DFT results

When Al4CO4 in Cmc21 (+1% uniaxial strain along [001]) is calculated with r2SCAN+D4, the m_e* is 0.40 m₀. When trimagnesium dinitride in P-3m1, trigonal (+3% biaxial strain in the (11-20) plane, other dimensions held) is calculated with HSE06 hybrid DFT, the m_e* is 0.18 m₀. When C6H6BIO2 in P-1 (at 1.5 GPa) is calculated with r2SCAN meta-GGA, the m_e* is 1.87 m₀. We ran DFT-LDA on indium orthoarsenate in C2221, orthorhombic and found that its m_e* is 0.32 m₀. We ran r2SCAN meta-GGA on AlIn3N5Sc in Imm2, orthorhombic and found that its m_e* is 0.16 m₀. When CH4N2Se in P21212, orthorhombic (at 2 GPa) is calculated with N12, the m_e* is 1.27 m₀. When Ca3O6Sc2 in I4/mmm, tetragonal is calculated with mBEEF, the m_e* is 1.66 m₀. We ran HSE06 hybrid DFT on PPbF7 in P-1 and found that its m_e* is 1.24 m₀.